DFT results

Au8Zn3 (C2/m, No. 12) was studied in r²SCAN (remark: doubtful: two programs disagree under PBEsol), where its lattice constant a equals 9.639 Å and its lattice constant c equals 10.70 Å.
TiV3Cr8 (P-4m2, No. 115) was studied in r²SCAN, where its lattice constant a equals 4.730 Å, its lattice constant c equals 6.688 Å, its density equals 6.844 g/cm³ and its mean distance to the nearest neighbour equals 2.488 Å.
Within r²SCAN, Sc4NiIn3 (P4/mmm) (spins ferromagnetic) is found to have a lattice constant a of 3.217 Å, a lattice constant c of 15.99 Å, a density of 5.849 g/cm³ and a mean distance to the nearest neighbour of 2.979 Å.
Within rVV10, RuF2Br2 (Cmmm, No. 65) (remark: not the ground state) is found to have a lattice constant a of 7.182 Å, a lattice constant b of 7.446 Å, a lattice constant c of 3.739 Å, a density of 4.964 g/cm³ and a mean distance to the nearest neighbour of 2.159 Å.